First-principles data

Q: What does PBEsol on HSE06 geometries give for the Zn-Fe pair (Zn_Si–Fe_i) in silicon (charge 0, spin 2, about Cs symmetry, nucleus: Si with 4 Si at 2.34 to 2.41 Å and 1 Fe at 2.48 Å, 2.48 Å from the atom with the most spin, mean of 2 alike) (remark: the isotropic part lacks core polarization)?
A: The isotropic ²⁹Si hyperfine coupling a is 1.97 MHz and the axial ²⁹Si hyperfine coupling b (A∥ = a + 2b) is 1.19 MHz.